VAl3 in #139, chlorine displaced off-center from the aluminum lattice site, Al(4d) site in the D0_22 phase
functional: r2SCAN
remark: not checked against measurements; it's magnetic in only some functionals
formation energy relative to the most stable Cl site in the extreme Al-rich limit, where a native defect has zero formation energy: 2.55 eV
formation energy relative to the most stable Cl site in the extreme V-rich limit, where a native defect has zero formation energy: 0.20 eV
relative formation energy of Cl (most stable site = 0) at chemical potentials midway between the two limits: 0.95 eV